Simulation summary

Nb10Sn7 (P-31m), neutral Nb interstitial, 34-atom cell, Sn-rich by r²SCAN+rVV10 → formation energy 0.53 eV